First-principles data

compound & symmetry & case & method & WF [eV] \\
\hline
tetragonal ZnLiKSbP(100) surface & P4/nmm & - & r²SCAN+rVV10 & 3.21 \\
rhombohedral Ag₄PtH(0001) surface & R-3m & - & r²SCAN+D4 & 4.80 \\
tetragonal NiFe₂(102) surface & I4/mmm & - & DFT (r2SCAN) & 4.36 \\
orthorhombic WLaB₄(010) surface & Pbam & - & DFT (r2SCAN) & 3.37 \\
trigonal Ta₃MgN₄(10-11) surface & P-3m1 & - & DFT (r2SCAN) & 3.73 \\
monoclinic In₂HgTe₂(012) surface & P2₁/m & - & r²SCAN+rVV10 & 4.51 \\
orthorhombic Pt₂PdTa(102) surface & Pmmn & - & DFT (r2SCAN) & 5.05 \\
hexagonal PdBa(20-21) surface & P6₃/mmc & - & DFT (r2SCAN) & 2.25 \\
ReB2-type WB₂(11-20) surface & - & - & DFT (r2SCAN) & 4.34 \\
tetragonal Hf₂CN(110) surface & P4/mmm & - & DFT (r2SCAN) & 2.81 \\
tetragonal In₂Mg₆N(201) surface & P4/mmm & - & DFT (r2SCAN) & 3.58 \\
tetragonal Ti₄ON₄(001) surface & I4/m & - & DFT (r2SCAN) & 3.50 \\
tetragonal Al₉Ni(103) surface & P4/mmm & spin-restricted & DFT (r2SCAN) & 4.12 \\
Rh2Te & I4/mmm & (114) surface & DFT (r2SCAN) & 4.65 \\
tetragonal SnSc₂SbTe₂(110) surface & P-4m2 & - & r²SCAN+rVV10 & 4.49 \\
tetragonal HgMg₂(111) surface & P4/nmm & - & DFT (r2SCAN) & 3.83 \\
tetragonal Zn₃Pd₇(110) surface & P4/mmm & - & DFT-LDA & 5.30 \\
Zr5Mo & C2/m & (31-2) surface & DFT (r2SCAN) & 4.03 \\
Mn6Co5Ge & Cmmm & (100) surface & DFT (r2SCAN) & 4.39 \\
orthorhombic W₃Ti(114) surface & Immm & - & DFT (r2SCAN) & 4.28 \\
triclinic Sc₂Hg₉Ge₄F₂₄(001) surface & P-1 & - & r²SCAN+D4 & 4.96 \\
orthorhombic Zn₃Ir₃TiHf₂(130) surface & Cmcm & - & DFT (r2SCAN) & 4.08 \\
hexagonal PdLaAs(0001) surface & P6₃/mmc & - & DFT (r2SCAN) & 2.02 \\
trigonal ZrHf₂C₃(01-12) surface & P-3m1 & - & DFT (r2SCAN) & 4.10 \\